Ti2Cd3 (P-3m1, trigonal), face: (0 0 1) | r2SCAN+rVV10 | particle flatness (Wulff model) 1.32 | Wulff shape elongation 1 | area fraction of {0001} facets in the Wulff shape 39 %
HoAl3C3 (P63/mmc, hexagonal) | DFT-r2SCAN | particle flatness (Wulff model) 1 | Wulff-averaged surface energy 2.18 J m⁻² | energy of formation for a particle 5 nanometres in size -0.237 eV atom⁻¹ | Wulff shape sphericity Ψ 0.92